DFT results

According to LDA+U, lead-site scandium in β-O2Pb [P42/mnm] (1 in every 8 substituted) (remark: doubtful) has a net spin magnetic moment per cell of 0.012 μ_B and a largest on-site spin moment of 0.002 μ_B.
At the DFT (PBEsol) level, a neutral oxygen vacancy in OScTi [P4/nmm] (24-atom simulation cell) shows a mean density of states in a window of roughly ±0.4 eV centred on EF of 0.808 states/eV per atom.
At the r2SCAN+D3(BJ) level, the (100) surface of CsKS [P4/nmm] (12.6 Å film) shows an E_vac − E_CBM of 0.91 eV.
According to DFT (LDA), a nanosheet of MoS4Ta [Pmma] (2-layer-thick film) has a mean density of states in a window of roughly ±0.2 eV centred on EF of 0.474 states/eV per atom.
According to hybrid DFT (HSE06), the (100) surface of MgMo2Si2 [P4/mbm] (13.2 Å film) (remark: doubtful: it includes the strain energy of another functional's geometry) has a surface energy of 2.82 J/m^2.
According to hybrid DFT (HSE06), molybdenum-site silver in A15 AlMo3 [Pm-3n] (1 in every 24 substituted) has a substitution energy of 2.96 eV.
At the DFT (PBEsol) level, LaAuN [P4/nmm] shows a volume of 17.7 Å³/atom.
According to HSE06+D3, a nanosheet of GeI2La2 [R-3m] (2-layer-thick film) has a cleavage energy of 0.15 J/m^2.
At the DFT (r2SCAN) level, H5MnRb3 [I4/mcm] (remark: not the ground state) shows a largest on-site spin moment of 3.680 μ_B.
According to DFT (r2SCAN), CdTe5Zn4 [I-4] has an electron effective mass m* of 0.11 m_0.
At the LAK level, silicon-site tungsten in MgO3Si ilmenite (1 in every 8 substituted) shows a net spin magnetic moment per cell of 2 μ_B and a largest on-site spin moment of 1.566 μ_B.
At the N12 level, Cs substituting for Ba in Ba2LaTaO6 [R-3] (12.5% Cs) shows a computed largest eigenvalue gap in the neighborhood of the Fermi level of 3.740 eV and a computed energy gap between occupied and unoccupied states of 0.000 eV.
According to EAM (force field), the (110) facet of CuMg2Ni [Fm-3m] (8.7 Å thin film) has a surface energy of 0.51 J/m^2.
According to DFT (PBEsol), V6AlFeN2 [Amm2] has a ΔEf of -0.69 eV/atom.
According to TM, Cr5V [Cmmm] has a mean density of states in a window of roughly ±0.2 eV centred on EF of 0.560 states/eV per atom.
According to hybrid DFT (HSE06), BaSe3Si [C2/m] has a cell parameter a of 11.53 angstrom, a b-axis lattice constant of 9.413 angstrom, a lattice constant c of 5.440 angstrom, a ρ of 4.539 g/cc, a ⟨dNN⟩ of 2.466 angstrom and an angle between the a and c axes of the conventional cell of 94.36 °.
According to HISS, the (100) facet of HNa2PZn [P21/m] (12.0 Å thin film) has a VBM depth below vacuum of 2.64 eV.
At the MS-PBEl level, zirconium-site hafnium in Al3PdZr2 [R-3m] (1 in every 8 substituted) shows a mean density of states in a window of roughly ±0.4 eV centred on EF of 0.819 states/eV per atom.
According to MACE-MPA-0 (machine-learned potential), the (010) facet of MgPb3S3Se [Cm] (10.2 Å thin film) has a surface energy of 0.29 J/m^2.
At the DFT (PBEsol) level, silicon-site aluminum in Pd2Si [Fm-3m] (1 in every 8 substituted) shows a substitution energy of -0.11 eV.
According to DFT (r2SCAN), cadmium-site antimony (site 3 of 4) in Cd7O8Zn [P4/mmm] (1 in every 14 substituted) has a cell parameter a of 4.714 angstrom, a lattice constant c of 9.412 angstrom, an average distance from the dopant site to its 6 nearest neighbors of 2.304 angstrom and a per-atom volume change ΔV/V0 of 1.987 %.
At the DFT (PBEsol) level, a neutral lead vacancy in CLa3Pb [Pm-3m] (supercell size: 40 atoms, reference: pure elements) shows a formation enthalpy of 3.69 eV.
At the r2SCAN+D3(BJ) level, a nanosheet of IOSc [C2/m] (number of layers: 1) shows a cleavage energy of 0.23 J/m^2.
At the PET-OMat-S+D3(BJ) (machine-learned potential) level, HfS2Se4Sn2 [C2/m] shows a ΔEf of -0.71 eV/atom.